Simulation summary

When Ba<sub>2</sub>Pd<sub>2</sub>Si (Fdd2) is calculated with r2SCAN meta-GGA, the unsigned quadrupole coupling constant (QCC) of Pd is 254 MHz, the highest nuclear quadrupole resonance frequency of palladium is 72.0 MHz, the electric field gradient V<sub>zz</sub> at Si is -1.63 ×10²¹ V/m² and the Si-site field-gradient asymmetry parameter is 0.79.
We ran r2SCAN meta-GGA on Hf<sub>4</sub>ZnGaC<sub>2</sub> (P-6m2) and found that its unsigned quadrupole coupling constant (QCC) of Ga is 69.1 MHz, its highest nuclear quadrupole resonance frequency of gallium is 34.5 MHz, its electric field gradient V<sub>zz</sub> at C is 0.24 ×10²¹ V/m² and its C-site field-gradient asymmetry parameter is 0.00.
When CaOBr<sub>2</sub> (Cm) is calculated with r2SCAN meta-GGA, the unsigned quadrupole coupling constant (QCC) of O is 14.4 MHz and the highest nuclear quadrupole resonance frequency of oxygen is 4.31 MHz.
When Ba<sub>2</sub>SrNpO<sub>6</sub> (P2<sub>1</sub>/c) is calculated with r2SCAN+U, the unsigned quadrupole coupling constant (QCC) of Sr is 11.7 MHz and the highest nuclear quadrupole resonance frequency of strontium is 1.93 MHz.
When LaRu<sub>2</sub>Ga<sub>2</sub> (I4/mmm) is calculated with r2SCAN meta-GGA, the unsigned quadrupole coupling constant (QCC) of Ru is 102 MHz, the highest nuclear quadrupole resonance frequency of ruthenium is 30.5 MHz, the electric field gradient V<sub>zz</sub> at Ga is 4.83 ×10²¹ V/m², the Ga-site field-gradient asymmetry parameter is 0.00, the unsigned quadrupole coupling constant (QCC) of Ga is 20.0 MHz and the highest nuclear quadrupole resonance frequency of gallium is 9.98 MHz.
When Nb<sub>2</sub>MoCr (P4/mmm) is calculated with r2SCAN meta-GGA, the unsigned quadrupole coupling constant (QCC) of Cr is 3.67 MHz and the highest nuclear quadrupole resonance frequency of chromium is 1.84 MHz.
When NiCuBi<sub>2</sub> (P-3m1) is calculated with r2SCAN meta-GGA, the unsigned quadrupole coupling constant (QCC) of Cu is 21.9 MHz, the highest nuclear quadrupole resonance frequency of copper is 11.0 MHz, the electric field gradient V<sub>zz</sub> at Bi is 13.2 ×10²¹ V/m², the Bi-site field-gradient asymmetry parameter is 0.00, the unsigned quadrupole coupling constant (QCC) of Bi is 135 MHz and the highest nuclear quadrupole resonance frequency of bismuth is 22.4 MHz.
When Ir<sub>2</sub>ZrIn (I4/mmm) is calculated with r2SCAN meta-GGA, the unsigned quadrupole coupling constant (QCC) of In is 24.9 MHz and the highest nuclear quadrupole resonance frequency of indium is 4.15 MHz.
We ran r2SCAN meta-GGA on LaNiRhSi<sub>2</sub> (P4/nmm) and found that its unsigned quadrupole coupling constant (QCC) of Ni is 4.35 MHz, its highest nuclear quadrupole resonance frequency of nickel is 2.17 MHz, its electric field gradient V<sub>zz</sub> at Rh is 1.36 ×10²¹ V/m² and its Rh-site field-gradient asymmetry parameter is 0.00.
We ran r2SCAN meta-GGA on Zn<sub>5</sub>GaAl<sub>2</sub> (Immm) and found that its unsigned quadrupole coupling constant (QCC) of Al is 2.63 MHz and its highest nuclear quadrupole resonance frequency of aluminum is 0.720 MHz.
When C<sub>19</sub>H<sub>18</sub>OS (P-1) is calculated with r2SCAN+rVV10, the unsigned quadrupole coupling constant (QCC) of S is 41.2 MHz and the highest nuclear quadrupole resonance frequency of sulfur is 22.4 MHz.
When KLiPuO<sub>3</sub> (P2<sub>1</sub>/m) is calculated with r2SCAN+U, the unsigned quadrupole coupling constant (QCC) of Li is 0.104 MHz and the highest nuclear quadrupole resonance frequency of lithium is 0.055 MHz.
When ScInO<sub>3</sub> (R-3) is calculated with r2SCAN meta-GGA, the unsigned quadrupole coupling constant (QCC) of In is 77.6 MHz, the highest nuclear quadrupole resonance frequency of indium is 12.9 MHz, the electric field gradient V<sub>zz</sub> at O is -4.05 ×10²¹ V/m², the O-site field-gradient asymmetry parameter is 0.81, the unsigned quadrupole coupling constant (QCC) of O is 2.51 MHz and the highest nuclear quadrupole resonance frequency of oxygen is 0.684 MHz.
We ran r2SCAN+rVV10 on NaBaTaSe<sub>4</sub> (P2<sub>1</sub>/m) and found that its unsigned quadrupole coupling constant (QCC) of Ba is 29.0 MHz, its highest nuclear quadrupole resonance frequency of barium is 14.8 MHz, its electric field gradient V<sub>zz</sub> at Ta is -9.04 ×10²¹ V/m², its Ta-site field-gradient asymmetry parameter is 0.95, its unsigned quadrupole coupling constant (QCC) of Ta is 693 MHz and its highest nuclear quadrupole resonance frequency of tantalum is 134 MHz.
We ran r2SCAN meta-GGA on Zr3Ti2Ni3 (P63/mcm) and found that its unsigned quadrupole coupling constant (QCC) of Ti is 30.7 MHz, its highest nuclear quadrupole resonance frequency of titanium is 6.57 MHz, its electric field gradient V<sub>zz</sub> at Ni is 1.79 ×10²¹ V/m², its Ni-site field-gradient asymmetry parameter is 0.73, its unsigned quadrupole coupling constant (QCC) of Ni is 7.02 MHz and its highest nuclear quadrupole resonance frequency of nickel is 3.81 MHz.
We ran r2SCAN meta-GGA on ordered Ba<sub>0.5</sub>Ca<sub>0.5</sub> (P4/nmm) and found that its unsigned quadrupole coupling constant (QCC) of Ca is 0.784 MHz and its highest nuclear quadrupole resonance frequency of calcium is 0.168 MHz.
When Ti<sub>8</sub>MnAl<sub>2</sub> (Immm) is calculated with r2SCAN meta-GGA, the unsigned quadrupole coupling constant (QCC) of Al is 2.92 MHz and the highest nuclear quadrupole resonance frequency of aluminum is 0.809 MHz.
When MnCl2·H2O (Pnma) is calculated with r2SCAN+U+rVV10, the unsigned quadrupole coupling constant (QCC) of O is 9.91 MHz and the highest nuclear quadrupole resonance frequency of oxygen is 2.80 MHz.
We ran r2SCAN+rVV10 on LiInGaI3 (P21/m) and found that its unsigned quadrupole coupling constant (QCC) of In is 61.1 MHz, its highest nuclear quadrupole resonance frequency of indium is 10.2 MHz, its electric field gradient V<sub>zz</sub> at Ga is 0.31 ×10²¹ V/m², its Ga-site field-gradient asymmetry parameter is 0.20, its unsigned quadrupole coupling constant (QCC) of Ga is 1.27 MHz and its highest nuclear quadrupole resonance frequency of gallium is 0.641 MHz.
We ran r2SCAN meta-GGA on Pd<sub>6</sub>GaGe (I-42m) and found that its unsigned quadrupole coupling constant (QCC) of Ge is 28.4 MHz and its highest nuclear quadrupole resonance frequency of germanium is 4.74 MHz.
When Cs<sub>4</sub>SrGe<sub>3</sub>Se<sub>9</sub> (R3) is calculated with r2SCAN+rVV10, the unsigned quadrupole coupling constant (QCC) of Ge is 27.0 MHz and the highest nuclear quadrupole resonance frequency of germanium is 4.14 MHz.
When SrCaPdPt (Amm2) is calculated with r2SCAN meta-GGA, the unsigned quadrupole coupling constant (QCC) of Ca is 1.48 MHz, the highest nuclear quadrupole resonance frequency of calcium is 0.313 MHz, the electric field gradient V<sub>zz</sub> at Pd is 7.39 ×10²¹ V/m², the Pd-site field-gradient asymmetry parameter is 0.18, the unsigned quadrupole coupling constant (QCC) of Pd is 118 MHz and the highest nuclear quadrupole resonance frequency of palladium is 35.2 MHz.
When NiPdVSe4 (Imma) is calculated with r2SCAN meta-GGA, the unsigned quadrupole coupling constant (QCC) of V is 4.79 MHz and the highest nuclear quadrupole resonance frequency of vanadium is 0.946 MHz.
We ran r2SCAN+rVV10 on ordered Cs<sub>0.5</sub>K<sub>0.5</sub>Au<sub>2</sub>P (I-4m2) and found that its unsigned quadrupole coupling constant (QCC) of K is 2.12 MHz and its highest nuclear quadrupole resonance frequency of potassium is 1.06 MHz.